We ran r2SCAN+rVV10 on La2GeAs in Cmcm and found that its unscreened free-electron (Drude) plasma energy is 2.25 eV, its minimum Drude plasma frequency over polarization directions is 1.78 eV, its position of the lowest plasmon resonance is 12.99 eV, its fraction of incident sunlight absorbed by an opaque specimen is 60 %, its fraction of daylight transmitted by a 10-nm-thick film is 36 % and its width of the hyperbolic frequency range is 0.00 eV.

We ran r2SCAN meta-GGA on Mg3AgZn8 in R3m and found that its atomic volume is 15.7 Å³/atom.

When Cu<sub>2</sub>HgGeSeS<sub>3</sub> in #8 is calculated with r2SCAN meta-GGA, the bulk modulus divided by modulus of rigidity is 2.63, the speed of sound (longitudinal) is 4.36 km s⁻¹, the transverse acoustic velocity is 2.19 km s⁻¹, the mean sound velocity v<sub>m</sub> is 2.45 km s⁻¹, the T<sub>Debye</sub> is 266 K and the κ<sub>min</sub> is 0.65 W/(m·K).

We ran r2SCAN+U+rVV10 shifted to the HSE06 gap on RbMnSbI6 in P312 and found that its absorption threshold for vertical transitions at α = 1 μm⁻¹ is 3.08 eV, its calculated absorption onset relative to the band gap is 0.01 eV, its absorption threshold for vertical transitions at α = 10 μm⁻¹ is 3.18 eV, its direct absorption coefficient at 589 nm is 0.00 per μm and its η<sub>max</sub> of an ideal 0.5 μm thick solar cell (direct transitions only) is 3.7 %.

When LaPdAgGe2 in I-4m2 is calculated with r2SCAN meta-GGA, the modulus of rigidity (G) is 45.4 GPa, the tensile modulus is 119 GPa, the Poisson's ratio is 0.31, the theoretical density is 8.23 g/cc, the incompressibility K is 102 GPa and the A^U is 0.31.

We ran r2SCAN shifted to the HSE06 gap on potassium hexafluorocuprate(III) in #14 and found that its absorption threshold for vertical transitions at α = 1 μm⁻¹ is 4.38 eV, its calculated absorption onset relative to the band gap is 0.01 eV, its absorption threshold for vertical transitions at α = 10 μm⁻¹ is 4.42 eV, its direct absorption coefficient at 589 nm is 0.00 per μm and its η<sub>max</sub> of an ideal 0.5 μm thick solar cell (direct transitions only) is 0.0 %.

We ran r2SCAN meta-GGA on LaAgAuIn intermetallic in #216 and found that its lightness (L*) is 82, its CIELAB a* (+ red, − green) is -1, its CIE b* is 29 and its CIELAB chroma is 29.

We ran r2SCAN+rVV10 on zirconium disulfide in #194 (remark: elastically unstable) and found that its elastic stiffness C11 is 130 GPa, its elastic stiffness C12 is 25.4 GPa, its elastic stiffness C13 is 4.8 GPa, its elastic stiffness C33 is 26.8 GPa and its elastic stiffness C44 is -4.1 GPa.

We ran r2SCAN+rVV10 on RuSb2Te in Immm and found that its calculated bandgap is 0.00 eV. In the lab, RuSb2Te (skutterudite, Im-3) shows a band gap of 1.2 eV.

When Hf<sub>2</sub>Ru<sub>5</sub>SiB<sub>2</sub> in #127 is calculated with r2SCAN meta-GGA, the imaginary part of the dielectric constant due to interband transitions at 0.5 eV is 36, the imaginary part of the dielectric constant due to interband transitions at 0.75 eV is 26, the imaginary part of the dielectric constant due to interband transitions at 1 eV is 19, the imaginary part of the dielectric constant due to interband transitions at 1.25 eV is 11, the imaginary part of the dielectric constant due to interband transitions at 1.5 eV is 12 and the imaginary part of the dielectric constant due to interband transitions at 2 eV is 18.

We ran r2SCAN+U on MgFeV(P<sub>2</sub>O<sub>7</sub>)<sub>2</sub> in #1 and found that its local magnetic moment on Fe is 3.98 μ_B and its local magnetic moment on V is -1.52 μ_B.

We ran r2SCAN meta-GGA on Y<sub>2</sub>Te<sub>4</sub>SO<sub>14</sub> in #2 and found that its per-atom electron population of the occupied S(3p) states is 1.2, its barycentre of the filled part of the S 3p band referenced to the valence band edge E<sub>v</sub> is -6.19 eV, its per-atom electron population of the occupied O(2p) states is 5.0 and its barycentre of the filled part of the O 2p band referenced to the valence band edge E<sub>v</sub> is -2.56 eV.

We ran r2SCAN meta-GGA on Ba3LaMg4 in P4/mmm and found that its bulk modulus K is 20 GPa.

We ran r2SCAN meta-GGA on ScCuIn2 in Cmcm and found that its ω<sub>p</sub> is 3.72 eV, its RMS Fermi velocity is 4.93 ×10⁵ m/s, its bulk resistivity × electron mean free path is 18.7 ×10⁻¹⁶ Ω m², its lowest free-carrier plasma energy is 3.40 eV, its ħω_p (max) is 4.13 eV and its best-axis ρλ is 15.3 ×10⁻¹⁶ Ω m².

We ran r2SCAN+rVV10 on La<sub>5</sub>NSe<sub>4</sub> in #139 and found that its per-atom electron population of the occupied Se(4p) states is 4.4 and its mean energy of the filled selenium 4p states measured from the Fermi level is -4.26 eV.

We ran r2SCAN meta-GGA on Ba<sub>3</sub>Cu<sub>2</sub>Ga<sub>4</sub> intermetallic in #187 and found that its atomic volume is 27.4 Å³/atom.